First-principles data

optB88-vdW gives WPI (space group P-6m2) an atomic volume of 22 Å³ per atom. PET-OMAD-S (machine-learned potential) gives TaNb2AsO10 (space group Pm, #6) an atomic volume of 13 Å³ per atom.